At the harmonic transition-state theory on optB88-vdW//rev-vdW-DF2 level, the reaction Mo(PhMe)2* → Mo(cyclo[C(CH2)CHCHCHCHCH])(PhMe)* + H* on Mo(110) (remark: the same calculation in rev-vdW-DF2 missed its lab check on barriers) shows a 200 °C forward rate constant, log10(k/s⁻¹) of 9.1, a 300 °C forward rate constant, log10(k/s⁻¹) of 9.8, a 400 °C forward rate constant, log10(k/s⁻¹) of 10.3, a log10 of the reverse rate constant in s⁻¹ at 300 °C, per site at unit coverages of -18.6 and a reactive sticking coefficient at 300 °C (log10) of 0.0. At the harmonic transition-state theory on r2SCAN+rVV10//rev-vdW-DF2 level, the reaction Ru(CH2CHCHCH2)(PhEt)* + O* → Ru(CH2CHCHCH)(PhEt)* + OH* on Ru(10-15) (PhEt: ethylbenzene) (remark: the same calculation in rev-vdW-DF2 missed its lab check on barriers; a lower path, on which other bonds change too, may exist; a much lower path may exist; further bonds break past the saddle) shows a log10(k_f/s⁻¹) at 200 °C, per site at unit coverages of -9.2, a log10(k_f/s⁻¹) at 300 °C, per site at unit coverages of -5.4, a log10(k_f/s⁻¹) at 400 °C, per site at unit coverages of -2.8 and a log10 of the reverse rate constant in s⁻¹ at 300 °C, per site at unit coverages of -17.2.